rev-vdW-DF2 run on NHS2F6 in P1, No. 1 finished: calculated direct gap Eg^dir = 4.55 eV